DFT results

Compound & Symmetry & Case & Theory & Result \\
\hline
Mo6IrPt & Pm-3 & Ni substituting for Pt, 1 in 4 & PBE & unit-cell edge length a 4.985 Å; average distance from the impurity site to the 12 nearest atoms 2.731 Å; atomic volume change ΔΩ/Ω0 -0.878 % \\
orthorhombic W₂MoSi₆ & Immm, orthorhombic & arsenic-for-silicon substitution (next to 1 Mo, 5 Si and 4 W), 1 out of 18 & PBE & unit-cell edge length a 3.234 Å; lattice parameter b 7.894 Å; lattice parameter c 9.702 Å; average distance from the impurity site to the 10 nearest atoms 2.666 Å; atomic volume change ΔΩ/Ω0 1.019 % \\
orthorhombic Si₃GeSn₂ & Imm2, orthorhombic & - & PBEsol & unit-cell edge length a 4.118 Å; lattice parameter b 4.133 Å; lattice parameter c 17.52 Å; calculated density 4.391 g cm⁻³; nearest-neighbor distance averaged over all atoms 2.495 Å; closest contact distance among atoms other than hydrogen 2.413 Å \\
orthorhombic ordered Ta₀.₅Nb₀.₅N & Pmm2, orthorhombic & - & LDA & unit-cell edge length a 2.850 Å; lattice parameter b 2.918 Å; lattice parameter c 5.052 Å \\
monoclinic ordered Si₁.₅Ge₁.₅N₄ & Pm, monoclinic & aluminum-for-germanium substitution (site 3 of 3), x_Al = 8.33% & PBEsol & unit-cell edge length a 7.820 Å; lattice parameter b 2.991 Å; lattice parameter c 7.856 Å; average distance from the impurity site to the 4 nearest atoms 1.838 Å; atomic volume change ΔΩ/Ω0 0.144 % \\
rhombohedral K₅CuSb₂ & R3̄m, rhombohedral & sulfur-for-antimony substitution, (0001) biaxial strain ε∥ = +1.2% (ordered-cell indexing), 1 of 8 sublattice sites & PBEsol & unit-cell edge length a 5.961 Å; lattice parameter c 27.64 Å; average distance from the dopant atom to the nearest neighboring atom 2.157 Å; atomic volume change ΔΩ/Ω0 -0.548 % \\
FeNiB2 & Amm2 & - & PBEsol & unit-cell edge length a 2.991 Å; lattice parameter b 2.855 Å; lattice parameter c 7.272 Å \\
trigonal ZnS & P3m1, trigonal & aluminum-for-zinc substitution, 1 out of 18 & PBE & unit-cell edge length a 3.868 Å; lattice parameter c 6.329 Å; average distance from the impurity site to the 4 nearest atoms 2.309 Å; atomic volume change ΔΩ/Ω0 1.508 % \\